First-principles data

bare WC(0001), ending in W, ordered monolayer of the phosphonic acid C8H19O3P (R-PO(OH)2 → RPO3H* + ½ H2, R = octyl), 3.42 molecules/nm², 1 per cell
functional: optB88-vdW on rev-vdW-DF2 geometries
remark: not checked against measurements; noisy by about 0.05 eV
work function Φ of the uncoated substrate: 5.07 eV

hydroxylated wurtzite ZnO(0001) with a bridging OH density of 5.6 × 10¹⁴ cm⁻², surface Zn atom (bonded to 3 O; 1.4 Å below the adsorbate-free surface's top heavy atom) beside reacted SiH3(NiPr2) (split into C6H16NSi (on O) and H (on Zn)), 0.92 nm⁻² coverage
functional: r²SCAN ΔSCF on r²SCAN+rVV10 geometries
remark: its lab check passed, but had no case like this; the slab has an unscreened polarization field; the slab's own field lowers the top's lines by roughly 0.2 eV against the substrate's; its calibration, in a metal, may not carry over; other products may be lower
Zn 2p3/2 BE (vs. E$_{vac}$ of the adsorbate-free surface, one-point calibration to experiment): 1024.94 eV

germanium, V$_\text{Ge}$–C$_\text{Ge}$ center, at the measured lattice, charge -1, spin 1/2, about Cs symmetry, nucleus: Ge with 4 Ge at 2.45 Å, 6.42 Å from the atom with the most spin, mean of 2 alike
functional: HSE06 hybrid DFT
remark: sensitive to the k-mesh; the isotropic part lacks core polarization
isotropic component of the germanium-73 hyperfine tensor: -1.99 MHz
b(⁷³Ge) (hyperfine tensor with A∥ = a + 2b): -0.56 MHz

hydroxylated (0001) surface of α-Al$_2$O$_3$ with a bridging OH density of 15.3 nm⁻², reaction O-H* + Fe(iPr-amd)2 → O-Fe(iPr-amd)* + HiPr-amd (first ligand exchange; iPr-amd = N,N'-diisopropylacetamidinato), 1.37 nm² surface cell
functional: ωB97M-V//r²SCAN+rVV10
remark: not checked against measurements
adsorption energy before reaction, E(adsorbed) − E(separated): -1.61 eV
reaction energy with both reactants and products at infinite separation: -0.53 eV
overall reaction energy at the best site found, separated reactants to separated products: -0.89 eV
energy of reaction from isolated reactants to adsorbed products, before any product desorbs: -1.68 eV
product desorption energy: 1.14 eV

amorphous SiO$_2$ bearing 1.4 free OH groups per nm², ligand transfer O* + GeF4 → O-GeF3* + F*, which hands F to a top Si atom (originally bonded to 4 O), 1.45 nm² surface cell
functional: transition-state theory on RPBE//r²SCAN+rVV10
remark: not checked against measurements; a higher saddle may lie on the way; one patch of a glass that a learned potential made; the saddle covers only a later part of the step; the site is in a strained three-membered ring; the surface is metastable, as it has a lower form
log10 of the gas-surface reaction rate per open site in s⁻¹ at 1 Torr and 150 °C, gas phase as the initial state: -12.8
log10 of the gas-surface reaction rate per open site in s⁻¹ at 1 Torr and 250 °C, gas phase as the initial state: -10.2
log10 of the gas-surface reaction rate per open site in s⁻¹ at 1 Torr and 350 °C, gas phase as the initial state: -8.4

cobalt disilicide (Fm$\bar{3}$m), point defect Ir$_\text{Si}$, chemical potentials bounded by the elemental phases or spontaneous vacancy formation, competing compounds not considered
functional: PBEsol on r²SCAN geometries
remark: not checked against measurements
dissolution energy of Ir from bulk Ir (Co-rich): 0.14 eV
dissolution energy of Ir from bulk Ir (Si-rich): 1.01 eV

β-Ga$_2$O$_3$ (010) surface without adsorbates, N atom (in C4H12N2Si; bonded to 2 C and Si) of reacted SiH(NMe2)3 (split into C4H12N2Si (on Ga and O), H (on Ga) and C2H6N (on Ga)), 0.73 nm⁻² coverage
functional: PBEsol ΔSCF on r²SCAN+rVV10 geometries
remark: not checked against measurements; the surface is metastable, as it has a lower form; other products may be lower
chemical shift ΔE$_b$ of the N 1s core level relative to N with 2 C and one Si as bonded neighbours in an isolated HSi(NMe2)3 molecule: 0.81 eV

amorphous In-Ga-Zn-O (In:Ga:Zn = 1:1:2), O atom (neighbours Ga at 1.82 Å (which has 4 O), Zn at 1.93 Å (4 O), Ga at 1.93 Å (4 O); 2.91 Å from the defect) at an O vacancy (charge 0; the missing O was bonded to 2 In and 1 Ga; nearest metals Ga at 1.5 Å, In at 1.7 Å, In at 2.2 Å, Ga at 3.3 Å and Ga at 3.5 Å)
functional: LAK on r²SCAN geometries
remark: such values missed their lab check; a learned potential made the glass
C_Q(¹⁷O): 4.86 MHz
EFG tensor asymmetry: 0.71